Simulation summary

the reaction Ru(C2H5)Cp(CO)2* → Ru(CH3CH)Cp(CO)2* + H* on Ru(10-11)
functional: harmonic transition-state theory on RPBE//rev-vdW-DF2
log₁₀ of the forward rate constant k_f (s⁻¹) at 200 °C: 9.4
log₁₀ of the forward rate constant k_f (s⁻¹) at 300 °C: 10.1
log₁₀ of the forward rate constant k_f (s⁻¹) at 400 °C: 10.6
log10 of the reverse rate coefficient in s⁻¹ per surface site at 300 °C, for unit coverages of the reacting species: -2.6
log10 of the reactive sticking probability at 300 °C: -3.7

splitting of the cyclic adsorbate CH2CHCHCHCHCH into adsorbed C6H6 and one hydrogen adatom on the (321) face of molybdenum
functional: harmonic transition-state theory on RPBE//rev-vdW-DF2
log₁₀ of the forward rate constant k_f (s⁻¹) at 200 °C: 11.1
log₁₀ of the forward rate constant k_f (s⁻¹) at 300 °C: 11.5
log₁₀ of the forward rate constant k_f (s⁻¹) at 400 °C: 11.8
log10 of the reverse rate coefficient in s⁻¹ per surface site at 300 °C, for unit coverages of the reacting species: 5.0